{"compound": "Ni5S8", "space_group": "F-43m", "system": "(100) slab, nonmagnetic calculation", "method": "DFT-PBE", "surface energy [J/m^2]": 0.30}
{"compound": "Li3KSiO4", "space_group": "P1", "method": "DFT (r2SCAN)", "calculated density [g cm⁻³]": 2.58, "E_compound − E_competing phases [meV atom⁻¹]": 38, "cohesive energy [eV atom⁻¹]": 4.87}